Q: What does r2SCAN ΔSCF on r2SCAN+rVV10 geometries give for a V atom (in Cl3V; bonded to 3 Cl, and to 2 O of the surface) of the adsorbed product of the step O-H* + VCl4 → O-VCl3* + HCl on (101) face of alpha-cristobalite SiO2 carrying 4.9 hydroxyls per square nanometre as single silanols (surface coverage 0.61 nm⁻²) (remark: not checked against measurements; the product may have lower forms; about the mean of a spin-split line; less sure for a transition metal in a compound)?
A: The initial-state V 2p3/2 binding-energy shift referenced to V with one O and 3 Cl neighbors in gas-phase VOCl3 is -0.80 eV.